DFT results

Calculations on Li7AgO4 (#215) (on the lattice of NaLi7O4) with PBE yield a directional harmonic mean hole mass ⟨1/mh*⟩⁻¹ of 1.822 m₀.
Calculations on TiNiSi (#216) with PBE yield a directional harmonic mean hole mass ⟨1/mh*⟩⁻¹ of 1.117 m₀, a Hill-averaged shear modulus GH of 92.42 GPa, a Hill-averaged Young's modulus of 231.7 GPa, an elastic stiffness constant C11 of 262.4 GPa and an elastic stiffness constant C12 of 103.5 GPa.